[r2SCAN+rVV10] AgGaGeTe4 (space group I-4): bulk-to-shear modulus ratio = 1.85, P-wave velocity VP = 3.16 km s⁻¹, shear-wave speed cs = 1.77 km s⁻¹, average sound velocity = 1.97 km s⁻¹, θD = 187 K, κph,min = 0.38 W/(m K)
[r2SCAN] VW5Mo4 (space group P4/mmm) (remark: metallic, and in good metals electrons carry most of the heat): bulk-to-shear modulus ratio = 2.16, P-wave velocity VP = 5.69 km s⁻¹, shear-wave speed cs = 3.04 km s⁻¹, average sound velocity = 3.40 km s⁻¹, θD = 406 K, κph,min = 1.1 W/(m K)